Computed values

Formula  Space group  Case  Theory  Result
RbV2S2O  P4/mmm  in the CsV2S2O lattice  r²SCAN  density of states within about 0.4 eV of the Fermi level 0.302 states/eV per atom; shear modulus (Hill average) 31.56 GPa; Young's modulus (Hill average) 77.71 GPa; largest spin moment on one atom 1.744 μB; Poisson's ratio (Hill average) 0.231; longitudinal speed of sound in a polycrystal 4.923 km/s
Li9Mg2GeO3  P-3m1  -  HSE06  density of states within about 0.4 eV of the Fermi level 0.130 states/eV per atom